PBEsol on HSE06 geometries predicts that the Si–vacancy complex (Si_Ge–Va_O) in argutite (GeO₂) (charge +1, spin 1/2, about C2v symmetry, nucleus: Ge with 6 O at 1.88 to 1.93 Å, 3.41 Å from the atom with the most spin) (remark: this charge is never the stable one) has a quadrupole coupling eQVzz/h of ⁷³Ge of 16.1 MHz and a net spin on the atom (in its Voronoi cell) of 0.022 electrons.